DFT results

- free-standing (101) slab of polar orthorhombic (Pca21) HfO2 with 8 cation layers, polar axis ∥ c, 1 O removed and 1 NH put in instead at each surface of a 36 Å² cell: one-shot HSE06 on r²SCAN+rVV10 orbitals and geometries (remark: not checked against measurements; it may have no barrier to the lower form; sensitive to the arrangement of H; only metastable; the k-mesh can miss a band edge) bulk-referenced electron affinity (positive polarization face) -0.06 eV, bulk-referenced electron affinity (negative polarization face) 1.80 eV
- unsupported (-111) nanosheet comprising 5 cationic layers of m-Hf0.5Zr0.5O2 (P21/c), ordering: alternating Hf/Zr planes, added O (as peroxide): 4 per face per cell, cell area: 44 Å²: one-shot HSE06 on r²SCAN+rVV10 orbitals and geometries (remark: not checked against measurements; the k-mesh can miss a band edge) electron affinity from the bulk band edge for the surface with the higher vacuum level 4.18 eV, electron affinity from the bulk CBM at the surface with the lower vacuum level 4.13 eV
- a free-standing (100) film of 8 cation layers cut from tetragonal (P42/nmc) ZrO2, indexed on a 3.6 × 3.6 × 5.2 Å cell, with 3 NH3 taken up on each face per 37 Å² cell: r²SCAN+rVV10 (remark: not checked against measurements; some molecules are loosely bound and turn easily; sensitive to the arrangement of H; the k-mesh can miss a band edge) electron affinity (EA) based on the bulk conduction band edge, averaged over the top and bottom surfaces 0.99 eV
- a free-standing (100) film of 3 cation layers cut from θ (C2/m) Al2O3, indexed on a 11.8 × 2.9 × 5.6 Å cell, bare: HSE06 on r²SCAN+rVV10 geometries (remark: not checked against measurements; the k-mesh can miss a band edge) electron affinity from the bulk band edge for the surface with the higher vacuum level 3.87 eV, electron affinity from the bulk CBM at the surface with the lower vacuum level 1.18 eV
- free-standing (110)-cut membrane of rutile-structured TiO2 (P42/mnm) comprising 2 cationic layers, before adsorption: one-shot HSE06 on r²SCAN+rVV10 orbitals and geometries (remark: not checked against measurements; one-shot gaps come out too wide in this compound; the k-mesh can miss a band edge) electron affinity (EA) based on the bulk conduction band edge, averaged over the top and bottom surfaces 4.00 eV